Zr2TiMoSi4 [Pm]
functional: DFT (PBE)
density of states within about 0.4 eV of the Fermi level: 0.568 states/eV per atom

monoclinic Hf2Ti5N7 [C2/m], substitutional C on the N site (site 4 of 4), doped with 7.14% carbon
functional: DFT (PBE)
density of states within about 0.4 eV of the Fermi level: 0.380 states/eV per atom

hexagonal NbWSe4 [P-6m2], neutral Cu interstitial defect, 24-atom supercell at -2.4% (0001) epitaxial strain
functional: PBE+D3(BJ)
remark: doubtful
density of states within about 0.4 eV of the Fermi level: 0.320 states/eV per atom

monoclinic PdNi7Ge4Si4 [Pm]
functional: DFT (PBE)
density of states within about 0.4 eV of the Fermi level: 0.315 states/eV per atom

orthorhombic Ni4GeSi [Pmn21]
functional: DFT (PBEsol)
density of states within about 0.4 eV of the Fermi level: 0.435 states/eV per atom

trigonal Pd2Te2SeS [P3m1], substitutional N on the Se site (site 2 of 2), 1 of 6 replaced
functional: PBE+D3(BJ)
density of states within about 0.4 eV of the Fermi level: 0.468 states/eV per atom

monoclinic SnSi2 [Cm], substitutional P on the Si site (site 6 of 8), doped with 6.25% phosphorus
functional: DFT (r2SCAN)
density of states within about 0.4 eV of the Fermi level: 0.138 states/eV per atom

orthorhombic ZrAlB4 [Pmmm], biaxial ε_∥ = +1% in (001) ∥ {10-10}_hex of the parent lattice
functional: DFT (PBE)
density of states within about 0.4 eV of the Fermi level: 0.179 states/eV per atom

MoTe2 [P21/m]
functional: r2SCAN+D3(BJ)
density of states within about 0.4 eV of the Fermi level: 0.306 states/eV per atom

rhombohedral MoRe3S4Te4 [R3m], substitutional Br on the S site (next to 3 Re), 1 of 8 replaced
functional: SCAN
density of states within about 0.4 eV of the Fermi level: 0.186 states/eV per atom

orthorhombic CoNiSi2 [Pmm2], neutral Ni-on-Co antisite defect, periodic cell with 32 atoms
functional: DFT (PBEsol)
density of states within about 0.4 eV of the Fermi level: 0.358 states/eV per atom
spin polarisation near the Fermi level: -6.95 %
net spin moment of the cell: 0.826 μB
largest spin moment on one atom: 0.292 μB

rhombohedral SrZrAs2 [R-3m], neutral vacancy on the Zr sublattice, periodic cell with 28 atoms
functional: PBE+rVV10L
density of states within about 0.4 eV of the Fermi level: 0.416 states/eV per atom

hexagonal NbW2CN2 [P-6m2]
functional: rev-vdW-DF2
density of states within about 0.4 eV of the Fermi level: 0.273 states/eV per atom

TaTi2C2Si [P3m1], Ga substituting for Si (next to 6 Ti), 25% Ga
functional: DFT (LDA)
density of states within about 0.4 eV of the Fermi level: 0.341 states/eV per atom

rhombohedral SrAg4AsSb [R3m], neutral vacancy on the Ag sublattice (6-fold site), periodic cell with 28 atoms
functional: DFT (PBEsol)
density of states within about 0.4 eV of the Fermi level: 0.176 states/eV per atom

monoclinic HfTiSi4 [P2/c], substitutional Ta on the Ti site, 1 of 4 replaced
functional: DFT (PBE)
density of states within about 0.4 eV of the Fermi level: 0.290 states/eV per atom